We ran r2SCAN meta-GGA on O-site Cl in amorphous In-Ga mixed oxide ([In]:[Ga] = 2:1) (on a threefold-coordinated O site with Ga (1.86, 1.94 Å) and In (2.26 Å) neighbors in the pristine host) (remark: a learned potential made the glass; not checked against measurements; one site in one model; includes a lasting rearrangement of the glass) and found that its transition level ε(+/−) measured down from the CBM is -1.49 eV. We ran r²SCAN+rVV10 on cluster of 4 Bi atoms on Mo(110) (most favorable lying-down configuration) and found that its minimum Bi-Bi interatomic distance in the cluster is 3.24 angstrom, its shortest adsorbate–Mo(surface) distance is 2.75 angstrom, its cluster net charge from Bader analysis is -0.73 e, its total Hirshfeld spin moment of the cluster is 0.0 Bohr magnetons and its E_adh, frozen free-cluster reference (positive = bound) is 13.15 eV. When the band of the rock of CH3 bonded to Si (the highest in wavenumber of 3 such; 3 modes per cell) at the reacting site after the step SiMe3(NMe2) → SiMe3* + NMe2* on bare α-Al2O3(0001) (1.4 nm² cell) is calculated with rev-vdW-DF2 (remark: not checked against measurements; the product may have lower forms), the out-of-plane IR intensity per cell is 43 km/mol. We ran RPBE//rev-vdW-DF2 on SiH2OC(CH3)(CHC(CH3)(O))_ads → acac_ads + SiH2_ads on PtSi(011) (Si termination, b < a < c) (acac: acetylacetonate) (remark: not checked against measurements) and found that its reaction energy E_rxn, non-interacting separate adsorbates is 0.14 eV. When a surface Hf atom (bonded to 6 O, and to F of the adsorbate; 1.6 Å below the adsorbate-free surface's top heavy atom; one of 2 alike) beside intact adsorbed BF3 on monoclinic HfO2(-111) hydroxylated to 2.3 bridged and 2.3 terminal OH groups/nm² (adsorbate coverage of 0.76 per nm²) is calculated with HSE06 ΔSCF on r²SCAN+rVV10 geometries (remark: its lab check passed, but had no case like this; less sure for a transition metal in a compound), the Hf 4f7/2 chemical shift referenced to the substrate's own Hf 4f7/2 line is 0.46 eV. We ran RPBE//rev-vdW-DF2 on HCHO adsorbed on the Al/Ir termination of IrAl(110) (remark: the same calculation in rev-vdW-DF2 missed its lab check on binding energies) and found that its harmonic Gibbs free energy of adsorption at 10 Pa and 200 °C is 0.77 eV, its harmonic Gibbs free energy of adsorption at 10 Pa and 300 °C is 1.03 eV and its harmonic Gibbs free energy of adsorption at 10 Pa and 400 °C is 1.30 eV. We ran DFT (PBEsol) on perovskite SrTiO3 with 1 Y for Ti and 1 F for O in 4 formula units (lowest arrangement found, stress-free, space group P1, pseudocubic axes a ≤ b ≤ c) (remark: not checked against measurements; the cell is polar, so this may be a frozen ferroelectric's response; omits the quantum motion that keeps real SrTiO3 non-polar; includes local shifts around the defects) and found that its ionic polarisation using formal charges is 14.2 μC/cm². When ZnO:H (P6₃mc) with [H] = 8.8×10²⁰ cm⁻³ (2.08% of O sites) (without spin-orbit coupling, r2SCAN cell size and shape kept as before doping, periodically spaced neutral dopants, local point group 3m) is calculated with TASK on r²SCAN geometries (remark: the same calculation in HSE06 missed its lab check; another form is close in energy, and other methods may prefer it), the E_F − E_V is 3.028 eV, the shift of the absorption edge to higher energy is 1.080 eV, the optical effective mass of electrons m*_opt is 0.479 m₀ and the ω_p (unscreened) is 1.59 eV. When Ge (Fd-3m) (in shear on (110) along [001], other stresses relaxed) is calculated with r2SCAN meta-GGA, the strain normal to the shear plane at 21% shear strain is 1.0 %, the strain normal to the shear plane at 24.5% shear strain is 1.7 %, the strain normal to the shear plane at 28% shear strain is 3.4 % and the strain normal to the shear plane at 31.5% shear strain is 5.4 %. We ran PBE0-D3(BJ)//ωB97X-D3(BJ) on the gas-phase dissociative electron attachment e⁻ + IrCp(CO)(N2) → IrCp(CO)⁻ + N2 (remark: not checked against measurements) and found that its 0 K thermochemical threshold energy is -0.06 eV. We ran r²SCAN+rVV10 on one Hf atom on free-standing monolayer 1T-SnS2 with one S vacancy in the upper face (at its deepest site) (remark: a lower state that displaces an atom of the sheet isn't counted) and found that its out-of-plane position relative to the sheet centre plane is -0.11 angstrom, its Bader effective charge of Hf, positive for electron loss is 2.09 e, its Hirshfeld spin moment of Hf is 0.00 Bohr magnetons, its spin moment of the whole cell (N↑ − N↓) is 0 Bohr magnetons, its shortest Hf–S distance d_min is 2.41 angstrom and its shortest Hf–Sn distance d_min is 3.18 angstrom. We ran r²SCAN+rVV10//rev-vdW-DF2 on CH3CH(CH3)CH(CH3)CH3* on Ru(10-15) (remark: the same calculation in rev-vdW-DF2 missed its lab check) and found that its E_ads (negative if bound) is -1.21 eV and its formation energy relative to CH4(g) and H2(g) is 2.38 eV. We ran LAK on r²SCAN geometries on Si3Ge (P-4m2) at a substitutional As doping level of 1.5×10²¹/cm³ (12.5% of Ge positions) (ordered alloy phase, periodic dopants in the neutral charge state, undoped r2SCAN lattice vectors, spin-orbit effects omitted) (remark: not checked against measurements; the sampled k-points may miss some valleys) and found that its ε_F − ε_c is 0.560 eV. We ran rev-vdW-DF2 on MoO2Cl2(ads) → MoO2Cl(ads) + Cl(ads) on MoSi2(112) (tetragonal, Si termination, O precoverage 7.3 nm⁻²) (simulation cell of 1.24 nm² in the surface plane) (remark: the layer has a lower arrangement that the search missed; the surface itself rearranges; may include a further rebuilding of the surface) and found that its molybdenum-chlorine distance in the activated complex (bond being broken) is 3.12 angstrom, its absolute value of the transition-state imaginary frequency, frozen slab is 61 cm-1, its net QTAIM charge on the adsorbate in the transition state is -3.22 e and its ZPE correction to the forward barrier is -0.01 eV. We ran CCSD(T)//ωB97X-D3(BJ) on gaseous SbO2F (name: fluorodioxoantimony) (remark: not checked against measurements) and found that its VIE is 12.06 eV, its ionization energy (adiabatic) is 11.55 eV, its EA (vertical) is 1.91 eV, its adiabatic electron affinity (EA_a) is 3.26 eV and its vertical detachment energy of the anion is 4.24 eV. When an O atom (bonded to 2 In and 1 Zn at 1.91 to 2.04 Å) in amorphous In-Ga-Zn oxide (In:Ga:Zn = 10:1:1) (defect-free, quenched sample 4) is calculated with HSE06 on r²SCAN geometries (remark: such values missed their lab check; a learned potential made the glass), the ¹⁷O quadrupolar coupling constant C_Q is 4.86 MHz.